Al2 Ni2 Si1 (space group P3m1, no. 156); DFT (r2SCAN); atomic volume 13 A^3/atom
As4 Ba1 Pd1 Ti2 (space group Pbcm, no. 57); DFT (r2SCAN); atomic volume 22 A^3/atom